clinopyroxene zinc metasilicate by r2SCAN => band edge's slope at 300 K (conduction edge at a fixed lattice) -0.35 meV/K, band edge's zero point shift (conduction edge at a fixed lattice) -194 meV, band edge's shift at 300 K (conduction edge at a fixed lattice) -252 meV